{"formula": "HfN", "sg": "Fm-3m", "case": "dissolved Al, rich limits set by the pure elements or spontaneous vacancies, ignoring other compounds", "xc": "optB86b-vdW on r2SCAN geometries", "remark": "the same calculation in r2SCAN missed its lab check", "Q (V_Hf mechanism, equilibrium, Hf-rich, from the most stable site) [eV]": 5.75, "activation energy for N-vacancy-mediated diffusion at equilibrium under Hf-rich conditions, referenced to the most stable site [eV]": 5.69, "activation energy for Hf-vacancy-mediated diffusion at equilibrium under N-rich conditions, referenced to the most stable site [eV]": 4.09, "Q (V_N mechanism, equilibrium, N-rich, from the most stable site) [eV]": 10.67}